r²SCAN run on L12 VRh3(111), 4.3 Å film finished: avg. NN distance rNN = 2.437 angstrom, slab thickness between the outermost nuclei = 2.104 angstrom, minimum interatomic distance = 2.437 angstrom
r2SCAN+D3(BJ) run on tetragonal CePdAl3(100), 4.3 Å film finished: electronic DOS in a window of about ±0.2 eV centered on the Fermi energy = 1.519 states/eV per atom
PBEsol run on Fe5Co2Rh (I4/mmm, no. 139) finished: volume = 11.6 Å³/atom
r²SCAN run on In4AlP2As3 (Cm, no. 8) finished: computed bandgap = 0.81 eV
PBEsol run on RuIr4(100) (I4/m, no. 87), 9.0 Å film finished: electronic DOS in a window of about ±0.2 eV centered on the Fermi energy = 1.215 states/eV per atom
r2SCAN+rVV10 run on NbSn2(101) (I4/mcm, no. 140), 8.6 Å film finished: vacuum work function = 4.43 eV
BEEF-vdW run on K5LiSbAs (R3m) finished: Voigt–Reuss–Hill shear modulus = 4.81 GPa, Young's modulus E in the Hill approximation = 12.90 GPa, Γ-point frequency of the computational cell's topmost phonon branch = 452.5 cm⁻¹, Poisson's ratio (Voigt–Reuss–Hill average) = 0.341
rVV10 run on 4H-silver(I) iodide, two-dimensional crystal, 4 layers finished: hole eff. mass (directional harmonic avg.) = 0.464 mₑ
r²SCAN run on SrCaGa4 (F-43m), neutral Ca vacancy, 48-atom cell (remark: doubtful) finished: electronic DOS in a window of about ±0.4 eV centered on the Fermi energy = 0.497 states/eV per atom
PBEsol run on Pt5Cu7(010) (C2/m, no. 12), 4.0 Å film finished: surface energy γ = 1.98 J/m^2
r²SCAN run on LiLa2FeO6 (R-3, no. 148), selenium substituting for iron, 1 in 4 (remark: not the ground state; doubtful) finished: substitution energy = 1.93 eV
PBEsol run on Lu2O3 (lutetium(III) oxide) (R-3c, no. 167), (0001) slab, 4.9 Å film finished: electron affinity (EA) = 1.47 eV [expt.: Lu2O3 (Ia-3): electron affinity 2 eV]
PBEsol run on InZnBr3 (P1, no. 1), neutral antisite zinc on the indium sublattice (site 2 of 2), 30-atom cell finished: avg. 1NN radial relaxation around the defect (+ outward, − inward) = -0.172 angstrom, maximum displacement of a host atom from its unrelaxed position = 0.752 angstrom
r²SCAN run on TiPt2Zn2(100) (C2/m, no. 12), 9.2 Å film finished: vacuum work function = 4.28 eV
LDA run on Sc4ZrCu (P4/mmm, no. 123), neutral antisite scandium on the zirconium sublattice, 24-atom cell finished: electronic DOS in a window of about ±0.4 eV centered on the Fermi energy = 1.433 states/eV per atom
vdW-DF-C09 run on triclinic CuWO4 (P-1), Ti substituting for Cu, 1 in 4 (remark: not the ground state; doubtful: it includes the strain energy of another functional's geometry) finished: substitution energy = -8.17 eV
r2SCAN+rVV10 run on NaCrF6 (Fm-3m), Sr substituting for Na, 1 in 4 (remark: doubtful: the run may have ended in a false, metastable or unconverged electronic or spin state) finished: substitution energy = -5.61 eV
r2SCAN+D3(BJ)-ATM+SOC run on ZrNb3N4 (P-6m2), (11-20) surface, 7.5 Å film finished: electronic DOS in a window of about ±0.2 eV centered on the Fermi energy = 0.582 states/eV per atom
PBEsol run on V2MnCo9 (P4/mmm), Fe substituting for Co (site 1 of 4), 5.56% Fe (remark: doubtful) finished: electronic DOS in a window of about ±0.4 eV centered on the Fermi energy = 1.158 states/eV per atom, spin polarisation in the vicinity of the Fermi level = 21.53 %, total spin moment per cell = 0.524 Bohr magnetons, maximum local spin moment = 1.913 Bohr magnetons
MS-PBEl run on Al6P3As2Sb (Cm), neutral As-on-P antisite (site 1 of 3), 36-atom cell finished: computed maximum gap around the Fermi energy = 1.135 eV, computed gap between the highest occupied and lowest unoccupied levels = 1.135 eV
HSE06 run on ScIrCoSn (F-43m), (110) surface, 6.7 Å film finished: computed bandgap = 0.00 eV
HSE03 run on InGaSe3 (C2/m, no. 12), two-dimensional crystal, 2 layers finished: electron affinity (EA) = 4.95 eV
PBEsol run on VAu3(110) (P4/nmm, no. 129), 4.4 Å film finished: avg. NN distance rNN = 2.576 angstrom, slab thickness between the outermost nuclei = 2.445 angstrom, minimum interatomic distance = 2.151 angstrom
HSE06 run on V2W (Fd-3m), Cr substituting for V, 1 in 16 finished: substitution energy = 1.31 eV